First-principles data

SevenNet-l3i5 (machine-learned potential) run on Nb12InAl3 (space group Pmmm), +1.5% uniaxial strain along [010], other dimensions held finished: strain energy = 2.851 meV per atom, axial stress under uniaxial loading (tensile positive) = 3.325 GPa
PET-OMAD-S+D3(BJ) (machine-learned potential) run on P4Sn3 (space group P-43m), (111) plane strained biaxially by +0.8% finished: strain energy = 0.889 meV per atom, mean in-plane normal stress in the tension-positive convention = 0.775 GPa
PET-OMat-S (machine-learned potential) run on WS3 (space group Pm-3m), +0.5% uniaxial strain along [111] finished: strain energy = 0.103 meV per atom, axial stress under uniaxial loading (tensile positive) = 0.282 GPa
SevenNet-0 (machine-learned potential) run on MnGe (space group P213), -1% biaxial strain in the (111) plane finished: strain energy = 1.468 meV per atom, mean in-plane normal stress in the tension-positive convention = -1.762 GPa
r2SCAN run on ordered GeSe0.5Te0.5 (space group Cm), (001) plane strained biaxially by +1.5% finished: strain energy = 1.658 meV per atom, mean in-plane normal stress in the tension-positive convention = 0.721 GPa
PBEsol run on ordered Sr3Si0.75Ge0.25O (space group Pm), [001] axis strained uniaxially by -1.5% finished: strain energy = 1.442 meV per atom, axial stress under uniaxial loading (tensile positive) = -1.214 GPa
rVV10 run on C4Cl4S3 (space group P-1), (001) plane strained biaxially by -1.5% finished: strain energy = 0.937 meV per atom, mean in-plane normal stress in the tension-positive convention = -0.498 GPa
GFN1-xTB (tight binding) run on InGa4P4Sb (space group Imm2), +2% biaxial strain in the (001) plane, other dimensions held finished: strain energy = 8.660 meV per atom, mean in-plane normal stress in the tension-positive convention = 2.763 GPa
MACE-MPA-0 (machine-learned potential) run on ordered Mg0.2Zn0.8S0.2Se0.8 (space group R3m), (10-10) plane strained biaxially by -1.5% finished: strain energy = 3.399 meV per atom, mean in-plane normal stress in the tension-positive convention = -1.544 GPa
PET-MAD-S 1.6 (machine-learned potential) run on B4NiPd7 (space group Cm), [001] axis strained uniaxially by -2.4% finished: strain energy = 4.251 meV per atom, axial stress under uniaxial loading (tensile positive) = -4.485 GPa
PET-MAD-S 1.6 (machine-learned potential) run on AsBGaP (space group R3m), (0001) plane strained biaxially by -1.2% finished: strain energy = 3.628 meV per atom, mean in-plane normal stress in the tension-positive convention = -2.971 GPa
SevenNet-0 (machine-learned potential) run on F2OSb2Sr2Ti2 (space group I4/mmm), (001) plane strained biaxially by -1% finished: strain energy = 2.218 meV per atom, mean in-plane normal stress in the tension-positive convention = -1.885 GPa
LDA run on Al2N4SnZn (space group Pm), (001) plane strained biaxially by -1% finished: strain energy = 2.578 meV per atom, mean in-plane normal stress in the tension-positive convention = -3.572 GPa
PET-OMAD-S (machine-learned potential) run on PdSn4 (space group Ccce), (001) plane strained biaxially by +2% finished: strain energy = 5.397 meV per atom, mean in-plane normal stress in the tension-positive convention = 1.772 GPa
MEAM (force field) run on CoCr8 (space group I4/mmm), +2.4% strain along [100], no Poisson relaxation finished: strain energy = 5.775 meV per atom, axial stress under uniaxial loading (tensile positive) = 6.314 GPa
r2SCAN run on ordered Hg0.2Zn0.8S0.4Se0.6 (space group R3m), (10-10) plane strained biaxially by -1.6% finished: strain energy = 4.226 meV per atom, mean in-plane normal stress in the tension-positive convention = -1.824 GPa